Computed values

bare tungsten(110), reaction Hf(NMe2)4 → C8H23HfN4* + H* (by C-H scission; Hf(NMe2)4 = tetrakis(dimethylamido)hafnium) at a full inhibitor layer of N,N-dimethylaniline (bound by PhNMe2 → C8H10N* + ½ H2; 2.0 per nm²), A = 1.48 nm² per cell / r2SCAN+rVV10 / Bader net atomic charge of the reacting W at the saddle point: 0.19 e / Bader net atomic charge of the reacting C at the saddle point: 0.64 e / Bader net atomic charge of the reacting H at the saddle point: -0.30 e